Calculated properties

We ran r2SCAN+rVV10 on CsMgI3 (cesium magnesium iodide) [P6_3/mmc] and found that its phonon cut-off frequency ν_max is 276 cm⁻¹, its average phonon frequency is 89 cm⁻¹, its Debye temp. (from avg. phonon frequency) is 170 K, its largest phonon band gap is 42 cm⁻¹, its E_ZPE is 16.5 meV per atom and its gravimetric heat capacity at constant volume (298 K) is 0.227 J g⁻¹ K⁻¹. We ran r2SCAN+rVV10 on AgAsSe3F6 [C2/m] and found that its phonon cut-off frequency ν_max is 718 cm⁻¹ and its frequency of the highest longitudinal optical (LO) mode at the Γ point is 716 cm⁻¹. We ran DFT (r2SCAN) on BaHf2O5 [C2/m] and found that its phonon cut-off frequency ν_max is 833 cm⁻¹, its frequency of the highest longitudinal optical (LO) mode at the Γ point is 818 cm⁻¹, its average phonon frequency is 312 cm⁻¹, its Debye temp. (from avg. phonon frequency) is 598 K, its largest phonon band gap is 0 cm⁻¹ and its E_ZPE is 58.0 meV per atom. We ran DFT (r2SCAN) on the strontium neptunium oxide Sr2Np2O7 [P2_1/m] and found that its phonon cut-off frequency ν_max is 737 cm⁻¹, its frequency of the highest longitudinal optical (LO) mode at the Γ point is 722 cm⁻¹, its average phonon frequency is 287 cm⁻¹, its Debye temp. (from avg. phonon frequency) is 550 K, its largest phonon band gap is 0 cm⁻¹ and its E_ZPE is 53.3 meV per atom.